Calculated properties

| Formula | System | Functional | Remark | 0/-2 CTL relative to the In0.5Ga0.5As VBM [eV] |
|---|---|---|---|---|
| an As dangling bond (backed by one As, one Ga and one In) with added H near the interface of Al2O3 on As-terminated In0.5Ga0.5As(001) | 0.9 Å into the In0.5Ga0.5As from interface 1, the upper As-terminated (001) face of In0.5Ga0.5As against Al2O3 | HSE | one site in one model; one charge is only metastable; a lower structure may be missing; includes a wider rearrangement of the stack; the defect moves or rebonds away from this site; this method missed its lab check | 0.61 |